First-principles data

DFT (PBE) predicts that Ir2Cu3Ni3 (P2/m) (superlattice with a 3 + 3 repeat) has an energy of formation of 0.07 eV per atom. DFT-LDA predicts that Ti6AlInC2 (P4/mmm) (superlattice with a 1 + 1 repeat) (remark: doubtful: it includes the strain energy of another functional's geometry) has an energy of formation of -0.65 eV per atom. DFT (PBEsol) gives Mo2NiAg (Pmm2) (remark: doubtful: it includes the strain energy of another functional's geometry) an energy of formation of 0.33 eV per atom. DFT (PBEsol) predicts that Cd4S2TeSe (Pm) (1 + 1 superlattice) has an energy of formation of -0.51 eV per atom. DFT (PBEsol) gives MnCoPt2Pd2Ni2 (Pmmm) (superlattice with a 1 + 1 repeat) an energy of formation of -0.10 eV per atom. PBE+D3(BJ) gives Hf2S2TeSe (P3m1) (superlattice with a 1 + 1 repeat) an energy of formation of -1.38 eV per atom. DFT (PBE) predicts that TaZrNbN3 (P3m1) has an energy of formation of -1.19 eV per atom. BLYP gives Cd2MgZnO4 (P-4m2) (superlattice with a 2 + 2 repeat) (remark: doubtful: it includes the strain energy of another functional's geometry) an energy of formation of -1.62 eV per atom. SevenNet-l3i5 (machine-learned potential) predicts that FeCoNi2B4 (Pmm2) (2 + 2 superlattice) has an energy of formation of -0.30 eV per atom. rSCAN gives Pt2NiPdSi4 (Pm) (superlattice with a 1 + 1 repeat) (remark: doubtful: it includes the strain energy of another functional's geometry) an energy of formation of -0.56 eV per atom. As measured, MoSi2 (I4/mmm) has a formation enthalpy of -31.48 kcal/mol (298 K). PET-OMAD-S (machine-learned potential) predicts that alpha-molybdenum disilicide has an energy of formation of -0.60 eV per atom. r2SCAN meta-GGA predicts that Hf4Pt2AlGa (Pmmm) (superlattice with a 2 + 2 repeat) has an energy of formation of -0.71 eV per atom. DFT (PBEsol) gives CoPd2Ni2 (R3m) an energy of formation of 0.08 eV per atom. revTPSS predicts that TaVC2 (Imm2) (remark: doubtful: it includes the strain energy of another functional's geometry) has an energy of formation of -0.22 eV per atom. SevenNet-0 (machine-learned potential) predicts that Fe2CoPt3NiRh (Pm) (superlattice with a 2 + 2 repeat) has an energy of formation of -0.10 eV per atom. RPBE gives Fe2CuPtNi4 (P2/m) (1 + 1 superlattice) (remark: doubtful: it includes the strain energy of another functional's geometry) an energy of formation of -0.03 eV per atom. PET-OMAD-S (machine-learned potential) predicts that NaLiZn3Te4 (F-43m) (superlattice with a 2 + 2 repeat) has an energy of formation of -0.50 eV per atom. DFT (PBEsol) gives BaCaZrNbO6 (Amm2) (2 + 2 superlattice) an energy of formation of -3.14 eV per atom. MACE-MPA-0 (machine-learned potential) gives Cu4O2SeS (P2) (superlattice with a 1 + 1 repeat) (remark: doubtful) an energy of formation of -0.35 eV per atom. DFT (PBEsol) predicts that Ga4P2AsSb (Cm) has an energy of formation of -0.26 eV per atom. r2SCAN meta-GGA gives a sheet of platinum diselenide (remark: doubtful: it includes the strain energy of another functional's geometry) an energy of formation of -0.43 eV per atom. PET-OMat-S (machine-learned potential) predicts that RuRhCo2 (P3m1) has an energy of formation of 0.09 eV per atom. MACE-MPA-0 (machine-learned potential) predicts that BaNi2AsP (Cmmm) (1 + 1 superlattice) has an energy of formation of -0.73 eV per atom. DFT-LDA predicts that LaThZn4 (Pmmm) (superlattice with a 1 + 1 repeat) (remark: doubtful: it includes the strain energy of another functional's geometry) has an energy of formation of -0.27 eV per atom.